unsupported 6-cation-layer (100) slab cleaved from ferroelectric o-ZrO2 (Pca21), polar axis along c, 1×2 supercell, clean surfaces, 2 Sm substituting for Zr in the second cation layer, 1 O vacancy, both per 51 Å² supercell by r²SCAN+rVV10 (remark: not checked against measurements) -> solution energy (taking up bixbyite Sm2O3 and giving off monoclinic ZrO2) 0.580 eV per Sm, change on doping in the vacuum-level step (face near the dopants minus far face) -0.43 eV